Simulation summary

isolated neutral Cd–Sb atom pair, lab energies for Sb on stationary Cd, classical scattering off the repulsive wall of the lowest electronic state found by scalar-relativistic r2SCAN (remark: not checked against measurements) → nuclear stopping cross section (at 208 eV) 566 eV Å², nuclear stopping cross section (at 625 eV) 1120 eV Å², nuclear stopping cross section (at 2083 eV) 2100 eV Å², nuclear stopping cross section (at 6249 eV) 3420 eV Å²
isolated neutral P–La atom pair, lab energies for La on stationary P, classical scattering off the repulsive wall of the lowest electronic state found by scalar-relativistic r2SCAN (remark: not checked against measurements) → nuclear stopping cross section (at 548 eV) 749 eV Å², nuclear stopping cross section (at 1645 eV) 1320 eV Å², nuclear stopping cross section (at 5485 eV) 2150 eV Å², nuclear stopping cross section (at 16454 eV) 3100 eV Å²
an isolated pair of neutral Ar and Cs atoms, lowest electronic state found, classical scattering by the repulsive part of the potential, Cs striking Ar at rest, by laboratory energy by scalar-relativistic r2SCAN (remark: not checked against measurements) → nuclear stopping cross section (at 433 eV) 811 eV Å², nuclear stopping cross section (at 1298 eV) 1390 eV Å², nuclear stopping cross section (at 4327 eV) 2230 eV Å², nuclear stopping cross section (at 12981 eV) 3230 eV Å²
isolated neutral P–K atom pair, lab energies for K on stationary P, classical scattering off the repulsive wall of the lowest electronic state found by scalar-relativistic r2SCAN (remark: not checked against measurements) → nuclear stopping cross section (at 226 eV) 377 eV Å², nuclear stopping cross section (at 679 eV) 638 eV Å², nuclear stopping cross section (at 2262 eV) 909 eV Å², nuclear stopping cross section (at 6787 eV) 1180 eV Å²
isolated neutral Zr–Ru atom pair, lab energies for Zr on stationary Ru, classical scattering off the repulsive wall of the lowest electronic state found by scalar-relativistic r2SCAN (remark: not checked against measurements) → nuclear stopping cross section (at 190 eV) 413 eV Å², nuclear stopping cross section (at 571 eV) 844 eV Å², nuclear stopping cross section (at 1903 eV) 1650 eV Å², nuclear stopping cross section (at 5708 eV) 2610 eV Å²
isolated neutral Mn–I atom pair, lab energies for Mn on stationary I, classical scattering off the repulsive wall of the lowest electronic state found by scalar-relativistic r2SCAN (remark: not checked against measurements) → nuclear stopping cross section (at 143 eV) 278 eV Å², nuclear stopping cross section (at 430 eV) 517 eV Å², nuclear stopping cross section (at 1433 eV) 906 eV Å², nuclear stopping cross section (at 4299 eV) 1430 eV Å²
an isolated pair of neutral K and Co atoms, lowest electronic state found, classical scattering by the repulsive part of the potential, Co striking K at rest, by laboratory energy by scalar-relativistic r2SCAN (remark: not checked against measurements) → nuclear stopping cross section (at 251 eV) 358 eV Å², nuclear stopping cross section (at 752 eV) 649 eV Å², nuclear stopping cross section (at 2507 eV) 1170 eV Å², nuclear stopping cross section (at 7522 eV) 1690 eV Å²
an isolated pair of neutral Y and I atoms, lowest electronic state found, classical scattering by the repulsive part of the potential, Y striking I at rest, by laboratory energy by scalar-relativistic r2SCAN (remark: not checked against measurements) → nuclear stopping cross section (at 170 eV) 484 eV Å², nuclear stopping cross section (at 510 eV) 879 eV Å², nuclear stopping cross section (at 1701 eV) 1570 eV Å², nuclear stopping cross section (at 5102 eV) 2500 eV Å²
isolated neutral Co–Ge atom pair, lab energies for Co on stationary Ge, classical scattering off the repulsive wall of the lowest electronic state found by scalar-relativistic r2SCAN (remark: not checked against measurements) → nuclear stopping cross section (at 181 eV) 318 eV Å², nuclear stopping cross section (at 543 eV) 604 eV Å², nuclear stopping cross section (at 1811 eV) 1070 eV Å², nuclear stopping cross section (at 5434 eV) 1620 eV Å²
isolated neutral Rh–Te atom pair, lab energies for Rh on stationary Te, classical scattering off the repulsive wall of the lowest electronic state found by scalar-relativistic r2SCAN (remark: not checked against measurements) → nuclear stopping cross section (at 181 eV) 475 eV Å², nuclear stopping cross section (at 542 eV) 937 eV Å², nuclear stopping cross section (at 1806 eV) 1750 eV Å², nuclear stopping cross section (at 5419 eV) 2870 eV Å²
isolated neutral Ti–Cr atom pair, lab energies for Cr on stationary Ti, classical scattering off the repulsive wall of the lowest electronic state found by scalar-relativistic r2SCAN (remark: not checked against measurements) → nuclear stopping cross section (at 209 eV) 295 eV Å², nuclear stopping cross section (at 626 eV) 555 eV Å², nuclear stopping cross section (at 2086 eV) 1020 eV Å², nuclear stopping cross section (at 6259 eV) 1490 eV Å²
isolated neutral Fe–I atom pair, lab energies for Fe on stationary I, classical scattering off the repulsive wall of the lowest electronic state found by scalar-relativistic r2SCAN (remark: not checked against measurements) → nuclear stopping cross section (at 144 eV) 273 eV Å², nuclear stopping cross section (at 432 eV) 516 eV Å², nuclear stopping cross section (at 1440 eV) 921 eV Å², nuclear stopping cross section (at 4320 eV) 1460 eV Å²
isolated neutral Mg–As atom pair, lab energies for As on stationary Mg, classical scattering off the repulsive wall of the lowest electronic state found by scalar-relativistic r2SCAN (remark: not checked against measurements) → nuclear stopping cross section (at 408 eV) 464 eV Å², nuclear stopping cross section (at 1225 eV) 807 eV Å², nuclear stopping cross section (at 4083 eV) 1340 eV Å², nuclear stopping cross section (at 12248 eV) 1830 eV Å²
isolated neutral Tc–Rh atom pair, lab energies for Tc on stationary Rh, classical scattering off the repulsive wall of the lowest electronic state found by scalar-relativistic r2SCAN (remark: not checked against measurements) → nuclear stopping cross section (at 195 eV) 434 eV Å², nuclear stopping cross section (at 585 eV) 879 eV Å², nuclear stopping cross section (at 1951 eV) 1740 eV Å², nuclear stopping cross section (at 5854 eV) 2830 eV Å²
isolated neutral Be–As atom pair, lab energies for As on stationary Be, classical scattering off the repulsive wall of the lowest electronic state found by scalar-relativistic r2SCAN (remark: not checked against measurements) → nuclear stopping cross section (at 931 eV) 352 eV Å², nuclear stopping cross section (at 2794 eV) 550 eV Å², nuclear stopping cross section (at 9313 eV) 785 eV Å², nuclear stopping cross section (at 27940 eV) 905 eV Å²
isolated neutral Cl–Os atom pair, lab energies for Os on stationary Cl, classical scattering off the repulsive wall of the lowest electronic state found by scalar-relativistic r2SCAN (remark: not checked against measurements) → nuclear stopping cross section (at 637 eV) 681 eV Å², nuclear stopping cross section (at 1910 eV) 1300 eV Å², nuclear stopping cross section (at 6366 eV) 2350 eV Å², nuclear stopping cross section (at 19098 eV) 3640 eV Å²
isolated neutral P–Sr atom pair, lab energies for P on stationary Sr, classical scattering off the repulsive wall of the lowest electronic state found by scalar-relativistic r2SCAN (remark: not checked against measurements) → nuclear stopping cross section (at 135 eV) 210 eV Å², nuclear stopping cross section (at 406 eV) 367 eV Å², nuclear stopping cross section (at 1354 eV) 577 eV Å², nuclear stopping cross section (at 4061 eV) 816 eV Å²
isolated neutral Tc–Ag atom pair, lab energies for Ag on stationary Tc, classical scattering off the repulsive wall of the lowest electronic state found by scalar-relativistic r2SCAN (remark: not checked against measurements) → nuclear stopping cross section (at 210 eV) 508 eV Å², nuclear stopping cross section (at 631 eV) 980 eV Å², nuclear stopping cross section (at 2102 eV) 1900 eV Å², nuclear stopping cross section (at 6305 eV) 3130 eV Å²
isolated neutral N–Al atom pair, lab energies for Al on stationary N, classical scattering off the repulsive wall of the lowest electronic state found by scalar-relativistic r2SCAN (remark: not checked against measurements) → nuclear stopping cross section (at 293 eV) 243 eV Å², nuclear stopping cross section (at 878 eV) 364 eV Å², nuclear stopping cross section (at 2926 eV) 515 eV Å², nuclear stopping cross section (at 8779 eV) 575 eV Å²
isolated neutral Cd–In atom pair, lab energies for In on stationary Cd, classical scattering off the repulsive wall of the lowest electronic state found by scalar-relativistic r2SCAN (remark: not checked against measurements) → nuclear stopping cross section (at 202 eV) 549 eV Å², nuclear stopping cross section (at 606 eV) 1070 eV Å², nuclear stopping cross section (at 2021 eV) 1990 eV Å², nuclear stopping cross section (at 6064 eV) 3260 eV Å²
isolated neutral V–Te atom pair, lab energies for Te on stationary V, classical scattering off the repulsive wall of the lowest electronic state found by scalar-relativistic r2SCAN (remark: not checked against measurements) → nuclear stopping cross section (at 350 eV) 668 eV Å², nuclear stopping cross section (at 1051 eV) 1230 eV Å², nuclear stopping cross section (at 3505 eV) 2110 eV Å², nuclear stopping cross section (at 10515 eV) 3270 eV Å²
isolated neutral Ag–Cs atom pair, lab energies for Ag on stationary Cs, classical scattering off the repulsive wall of the lowest electronic state found by scalar-relativistic r2SCAN (remark: not checked against measurements) → nuclear stopping cross section (at 181 eV) 490 eV Å², nuclear stopping cross section (at 543 eV) 963 eV Å², nuclear stopping cross section (at 1812 eV) 1840 eV Å², nuclear stopping cross section (at 5435 eV) 2980 eV Å²
isolated neutral K–Sn atom pair, lab energies for Sn on stationary K, classical scattering off the repulsive wall of the lowest electronic state found by scalar-relativistic r2SCAN (remark: not checked against measurements) → nuclear stopping cross section (at 404 eV) 704 eV Å², nuclear stopping cross section (at 1211 eV) 1230 eV Å², nuclear stopping cross section (at 4036 eV) 2110 eV Å², nuclear stopping cross section (at 12109 eV) 3120 eV Å²
isolated neutral Zr–Tl atom pair, lab energies for Zr on stationary Tl, classical scattering off the repulsive wall of the lowest electronic state found by scalar-relativistic r2SCAN (remark: not checked against measurements) → nuclear stopping cross section (at 145 eV) 347 eV Å², nuclear stopping cross section (at 434 eV) 661 eV Å², nuclear stopping cross section (at 1446 eV) 1270 eV Å², nuclear stopping cross section (at 4339 eV) 2100 eV Å²